Task: estimate the PBE+U result for Ba$_2$Cr$_2$O$_5$ (space group Pbam).
Answer: largest single-site spin moment (m$_{max}$) 2.890 μB

Task: estimate the PBE result for VTaO4 (space group R-3m).
Answer: largest single-site spin moment (m$_{max}$) 1.902 μB

Task: estimate the HSE06 result for Ba2LaIrO6 (space group R-3).
Answer: largest single-site spin moment (m$_{max}$) 1.295 μB

Q: What does PBE+U give for Pd3Fe2PtO8 (space group P-1)?
A: The largest single-site spin moment (m$_{max}$) is 4.200 μB.

Q: What does r2SCAN give for FeP (space group Pnma) (on the lattice of FeAs)?
A: The largest single-site spin moment (m$_{max}$) is 2.045 μB.
Experiment gives unstrained FeP (Pnma) an ordered moment of 0.46 μB (for Fe, 4.2 K, Fe I site).

Q: What does PBE+U give for Na3CoNi4O8 (sodium cobalt nickel oxide) (space group C2/m)?
A: The largest single-site spin moment (m$_{max}$) is 1.750 μB.

Q: What does r2SCAN+rVV10 give for AlCr$_2$O$_6$V (space group R3) (+1% biaxial strain in the (0001) plane) (remark: not the ground state)?
A: The largest single-site spin moment (m$_{max}$) is 2.488 μB.

Q: What does PBE give for ZrTiV2O8 (space group Cm)?
A: The largest single-site spin moment (m$_{max}$) is 0.923 μB.